Computed values

H2O on Cl-precovered Rh(211) (5.6 Cl/nm²) (lateral cell area: 1.07 nm²) was studied in rev-vdW-DF2 (remark: this method missed its lab check on clean surfaces), where its ΔE_ads (negative for stable adsorption) equals -0.72 eV and its ΔE_ads relative to the clean surface (positive = weaker adsorption) equals -0.07 eV. Within r²SCAN+rVV10, the reaction PH3(g) → PH2* + H* (dissociative adsorption; PH2 goes to the Ga atom and H to the N atom) at two top atoms that face each other across a trough (bare Ga and bare N) on unpassivated clean GaN(10-10) surface (lateral cell area of 1.32 nm²) (remark: this method missed its lab check on barriers) is found to have a surface reaction barrier from the adsorbed reactant, E_act of 0.25 eV, a TS energy vs. separated reactants of -0.79 eV and a backward reaction barrier of 1.09 eV. the aqueous reaction of HF with HfF3-NHHf(OH)3 (a model cluster for the oxidised surface of hafnium nitride) that breaks the Hf–N bond (3 extra explicit H2O, [etchant] = 1 M, incoming ligand coordinates to the metal first) was studied in ωB97M-V/SMD//B3LYP-D4 (remark: this method missed its lab check; the metal has fewer neighbors than in many solids, so may react far more easily than its film; the metal may hold too few waters; ωB97M-V's barriers on metals are below measured ones; forms with a further bridge, which can be much lower, were left out), where its gas-phase electronic contribution to ΔG‡ at 25 °C equals 71.4 kJ/mol, its continuum solvation correction ΔΔG_solv to the free-energy barrier at 25 °C equals 1.5 kJ/mol, its ΔZPE‡ at 25 °C equals -3.3 kJ/mol, its thermal enthalpy correction to ΔG‡ (excluding ZPE) at 25 °C equals -0.7 kJ/mol and its entropy correction (-TΔS) to the Gibbs activation energy at 25 °C equals 1.1 kJ/mol. Within PBEsol on rescaled r²SCAN geometries, (100) cleavage of ZrSi2 (zirconium silicide) (Cmcm) (C49, lattice axes ordered c < a < b, cleavage plane through a shared atomic layer, 1 Zr and 1 Si per cell exposed on one side versus 1 Zr and 3 Si on the other) (remark: not checked against measurements; may be of another magnetic state) is found to have a Griffith work of fracture after relaxation in a 1×1 in-plane cell (both fracture surfaces together) of 4.15 J/m². Within r2SCAN, vanadium incorporated on the yttrium sublattice in cubic Y2O3 (Ia-3) (6-fold O-coordinated Y site, mean distance 2.28 Å, total magnetic moment 1 μB for q = +3 and 0 μB for q = +2) (remark: one charge would lose its carrier to a band; such energies were too low in their lab check) is found to have an E_em for electron capture at q = +3 (vertical, if radiative) of 3.88 eV. Within HSE06//r²SCAN+rVV10, the removal of one surface atom as H2O(g) on rearranged bare monoclinic HfO2(001) after adsorption of 8.5 HBr/nm² (A = 1.05 nm² per surface cell) (remark: not checked against measurements; a rebuilt layer, which a real surface needn't reach; an upper bound) is found to have a minimum removal energy over the sites sampled, any ligands coming from the surface of 1.03 eV. Within rev-vdW-DF2, atomic F coadsorbed with a pre-existing C adlayer (8.6 atoms nm⁻²) on Al-terminated Al3Ta(110) (lateral cell area: 1.4 nm²) (remark: the surface itself rearranges; the layer rearranges into a lower form than its reference; an adsorbed state may be short-lived; the layer has a lower arrangement that the search missed; may include a further rebuilding of the surface) is found to have a shortest F–Al bond length between adsorbate and surface of 1.88 angstrom. Within HSE06, Ca on La's site next to Mg on Al's site in rhombohedral LaAlO3 (R-3c) (in its lowest form at each charge) (remark: rough, as the host's stress is far from linear; the pair may not be bound; not checked against measurements) is found to have a variation in defect formation energy with Fermi level at the top of the valence band, charge state -2, isotropic volume change of -1.5% of 113 meV, a variation in defect formation energy with Fermi level at the top of the valence band, charge state -2, isotropic volume change of +1.5% of -116 meV, a formation energy at +2% (001) biaxial strain relative to the unstrained crystal, charge state -2, Fermi level at the valence band maximum of -441 meV, a formation energy at -1% strain under [100] uniaxial stress relative to the unstrained crystal, charge state -2, energetically most favourable orientation, Fermi level at the valence band maximum of -128 meV and a formation energy at +1% strain under [100] uniaxial stress relative to the unstrained crystal, charge state -2, energetically most favourable orientation, Fermi level at the valence band maximum of -94 meV.